Computed values

1. Ti [P63/mmc], P migration by the interstitial mechanism, at the highest saddle for diffusion in three dimensions, P next to 6 Ti, host Ti displaced off the lattice sites: r²SCAN d_min(P-Ti) 2.27 Å, P offset from the closest perfect-lattice Ti position (a vacancy) 1.50 Å, site-to-site distance d for the P jump 1.35 Å